First-principles data

Calculations on the reactant complex of the gas-phase reaction WCl5 + SiF(OSiH3)3 → WCl4F + SiCl(OSiH3)3 (doublet; second reactant: a molecular model of a fluoride; surface modeled: silica) with ωB97M-V//ωB97X-D3(BJ) (remark: not checked against measurements; strong spin-orbit coupling is left out) yield an enthalpy at 298 K with respect to the infinitely separated reactants of -44.3 kJ mol⁻¹.
With r2SCAN-D4//ωB97X-D3(BJ), we obtain for an intermediate of the gas-phase ligand exchange TaI5 + Al(CH3)2Cl → TaClI4 + Al(CH3)2I (singlet, with both the old and the new bonds) (remark: not checked against measurements) an enthalpy at 298 K with respect to the infinitely separated reactants of -74.9 kJ mol⁻¹.
With PBE0-D3(BJ)//ωB97X-D3(BJ), we obtain for the gas-phase complex formed between Al(CH3)3 and cyclic OSiH2OSiH2OSiH2 before they react to yield Al(OSiH2OSiH2OSiH2CH3)(CH3)2 (singlet; second reactant: a molecular model of a siloxane ring of three Si; surface modeled: silica) (remark: not checked against measurements) an enthalpy at 298 K with respect to the infinitely separated reactants of -58.4 kJ mol⁻¹.
Calculations on the product complex of the gas-phase ligand exchange TaI5 + AlH3 → TaHI4 + AlH2I (singlet) with PBE0-D3(BJ)//ωB97X-D3(BJ) (remark: not checked against measurements) yield an enthalpy at 298 K with respect to the infinitely separated reactants of -183.8 kJ mol⁻¹.
With PBE0-D3(BJ)//ωB97X-D3(BJ), we obtain for the pre-reaction complex of the gas-phase ligand exchange Rh(CH2CHCH2)(CO)2 + Zn(C2H5)2 → Rh(C2H5)(CO)2 + Zn(CH2CHCH2)(C2H5) (multiplicity = 1) (remark: not checked against measurements) an enthalpy at 298 K with respect to the infinitely separated reactants of -30.1 kJ mol⁻¹.
With r2SCAN-D4//ωB97X-D3(BJ), we obtain for an intermediate in the addition RuOF4(g) + BH3(g) → RuH(BH2O)F4(g) (in the singlet state, with the new bonds and those yet to be cleaved) (remark: not checked against measurements; spin-contaminated) an enthalpy at 298 K with respect to the infinitely separated reactants of -62.5 kJ mol⁻¹.
Calculations on an intermediate of the gas-phase abstraction MoO2I2 + SiCl3 → MoO2I + SiCl3I (doublet, with both the old and the new bonds) with ωB97M-V//ωB97X-D3(BJ) (remark: not checked against measurements) yield an enthalpy at 298 K with respect to the infinitely separated reactants of -99.2 kJ mol⁻¹.
With ωB97M-V//ωB97X-D3(BJ), we obtain for the pre-reaction complex of the gas-phase reaction HfI4 + SiCl(OSiH3)3 → HfClI3 + SiI(OSiH3)3 (singlet; second reactant: a molecular model of a chloride; surface modeled: silica) (remark: not checked against measurements) an enthalpy at 298 K with respect to the infinitely separated reactants of -44.5 kJ mol⁻¹.
Calculations on the product complex of the gas-phase reaction Ru(EtCp)(dmpd) + Si(NH2)4 → Ru(NHSi(NH2)3)(EtCp) + Hdmpd (singlet; second reactant: a molecular model of an amino group; surface modeled: silicon nitride; Hdmpd: 2,4-dimethyl-1,3-pentadiene, dmpd: 2,4-dimethylpentadienyl) with PBE0-D3(BJ)//ωB97X-D3(BJ) (remark: not checked against measurements) yield an enthalpy at 298 K with respect to the infinitely separated reactants of 62.7 kJ mol⁻¹.
With PBE0-D3(BJ)//ωB97X-D3(BJ), we obtain for the reactant complex of the gas-phase addition MoOF4 + CH3OH → Mo(CH3O)(OH)F4 (singlet) (remark: not checked against measurements) an enthalpy at 298 K with respect to the infinitely separated reactants of -26.7 kJ mol⁻¹.
Calculations on the pre-reaction complex for the gas-phase abstraction reaction RhCl(PF3)2 + H → Rh(PF3)2 + HCl (doublet spin state) with PW6B95-D3(BJ)//ωB97X-D3(BJ) (remark: not checked against measurements) yield an enthalpy at 298 K with respect to the infinitely separated reactants of -173.1 kJ mol⁻¹.
Calculations on the reactant complex of the gas-phase ligand exchange Pt(acac)2 + BH3 → PtH(acac) + BH2OC(CH3)(CHC(CH3)(O)) (singlet; acac: acetylacetonate) with r2SCAN-D4//ωB97X-D3(BJ) (remark: not checked against measurements) yield an enthalpy at 298 K with respect to the infinitely separated reactants of -63.0 kJ mol⁻¹.